Computed values

crystal  space group  system  functional  remark  result
monoclinic ZrO2  #14  Tc dopant on a Zr site (TcZr), charge +2, spin 1/2, about C1 symmetry, nucleus: O with 1 Tc at 1.81 Å and 2 Zr at 2.27 to 2.28 Å, 1.81 Å from the atom with the most spin  PBEsol on HSE06 geometries  -  isotropic part of the ¹⁷O hyperfine tensor 1.06 MHz; ¹⁷O anisotropic HFCC A_aniso (A∥ = A_iso + 2A_aniso) -11.6 MHz; ¹⁷O quadrupolar coupling constant CQ 4.56 MHz; N↑ − N↓ in the atom's Voronoi cell 0.055 electrons
HfO2  #29  Y-Y pair (YHf–YHf), charge -1, spin 1/2, about C1 symmetry, nucleus: O with 2 Hf at 2.05 to 2.09 Å and 2 Y at 2.19 to 3.02 Å, 2.67 Å from the atom with the most spin  PBEsol on HSE06 geometries  this charge is never the stable one; the electron may be partly the host's own  isotropic part of the ¹⁷O hyperfine tensor -7.08 MHz; ¹⁷O anisotropic HFCC A_aniso (A∥ = A_iso + 2A_aniso) -13.4 MHz; ¹⁷O quadrupolar coupling constant CQ 1.78 MHz; N↑ − N↓ in the atom's Voronoi cell 0.086 electrons
alpha-quartz SiO2  P3221  S on O's site next to interstitial Cu, charge 0, spin 1/2, about C1 symmetry, nucleus: O with 2 Si at 1.61 to 1.66 Å, 2.86 Å from the atom with the most spin  r2SCAN on HSE06 geometries  this charge is never the stable one; in a test radical the isotropic part was over 25% off the all-electron value  isotropic part of the ¹⁷O hyperfine tensor -69.6 MHz; ¹⁷O anisotropic HFCC A_aniso (A∥ = A_iso + 2A_aniso) -17.7 MHz
zincite (ZnO)  -  Os dopant on a Zn site (OsZn), charge +3, spin 1/2, about Cs symmetry, nucleus: O with 1 Os at 1.85 Å and 3 Zn at 2.12 to 2.19 Å, 1.85 Å from the atom with the most spin, mean of 2 alike  HSE06  -  isotropic part of the ¹⁷O hyperfine tensor -1.96 MHz; ¹⁷O anisotropic HFCC A_aniso (A∥ = A_iso + 2A_aniso) -6.02 MHz; ¹⁷O quadrupolar coupling constant CQ 6.23 MHz; asymmetry parameter η 0.66; N↑ − N↓ in the atom's Voronoi cell 0.022 electrons; net p-electron spin within the atom's projector augmented-wave sphere 0.008 electrons
alpha-Al2O3  R-3c  Hf on Al's site next to La on Al's site, charge 0, spin 1/2, about C3 symmetry, nucleus: O with 4 Al at 1.85 to 1.99 Å, 3.49 Å from the atom with the most spin, mean of 3 alike  HSE06  -  isotropic part of the ¹⁷O hyperfine tensor -1.54 MHz; ¹⁷O anisotropic HFCC A_aniso (A∥ = A_iso + 2A_aniso) -0.35 MHz; ¹⁷O quadrupolar coupling constant CQ 2.27 MHz; asymmetry parameter η 0.47; N↑ − N↓ in the atom's Voronoi cell 0.005 electrons; net p-electron spin within the atom's projector augmented-wave sphere 0.001 electrons
β-Ga2O3  #12  Zn-Fe pair (ZnGa–FeGa), charge +2, spin 3, on the Ga site with 4 O at a mean 1.84 Å and the Ga site with 6 O at a mean 2.00 Å, about C1 symmetry, nucleus: O with 2 Ga at 1.91 to 2.05 Å and 1 Zn at 2.00 Å, 4.7 Å from the atom with the most spin  DD-PBE0 on HSE06 geometries  the ground state is unsure  isotropic part of the ¹⁷O hyperfine tensor -11.7 MHz; ¹⁷O anisotropic HFCC A_aniso (A∥ = A_iso + 2A_aniso) -19.2 MHz; ¹⁷O quadrupolar coupling constant CQ -10.0 MHz; N↑ − N↓ in the atom's Voronoi cell 0.738 electrons
hexagonal La2O3  P-3m1  N on O's site next to a vacancy of La, charge -3, spin 1/2, on the O site with 6 La at a mean 2.73 Å, about C1 symmetry, nucleus: O with 4 La at 2.36 to 2.44 Å, 4.72 Å from the atom with the most spin  r2SCAN on HSE06 geometries  in a test radical the isotropic part was over 25% off the all-electron value  isotropic part of the ¹⁷O hyperfine tensor -10.9 MHz; ¹⁷O anisotropic HFCC A_aniso (A∥ = A_iso + 2A_aniso) -3.93 MHz
MgO  #225  N-N pair (NO–NO), charge +3, spin 1/2, about C2v symmetry, nucleus: O with 6 Mg at 1.91 to 2.18 Å, 3.03 Å from the atom with the most spin, mean of 2 alike  r2SCAN on HSE06 geometries  in a test radical the isotropic part was over 25% off the all-electron value  isotropic part of the ¹⁷O hyperfine tensor -1.89 MHz; ¹⁷O anisotropic HFCC A_aniso (A∥ = A_iso + 2A_aniso) -1.18 MHz
HfZrO4  #7  O-W pair (O_i–W_Hf), polar orthorhombic phase, Hf and Zr in alternate (001) planes, charge -1, spin 1/2, about C1 symmetry, nucleus: O with 1 W at 1.97 Å, 1 Hf at 2.07 Å and 1 Zr at 2.28 Å, 1.97 Å from the atom with the most spin  r2SCAN on HSE06 geometries  in a test radical the isotropic part was over 25% off the all-electron value  isotropic part of the ¹⁷O hyperfine tensor -1.91 MHz; ¹⁷O anisotropic HFCC A_aniso (A∥ = A_iso + 2A_aniso) -5.29 MHz